Calculated properties

According to PET-OMat-S (machine-learned potential), Nb6C5N in C2/m has a shear modulus (VRH average) of 157.0 GPa and an aggregate Young's modulus Y (VRH) of 396.3 GPa.